C19H20O4 (space group P1) / r2SCAN+rVV10 / hole mass (at 7° from a) 5.8 m_e / hole mass (at 11° from the normal to the ab plane) 13 m_e / hole mass (at 5° from the normal to the ac plane) 39 m_e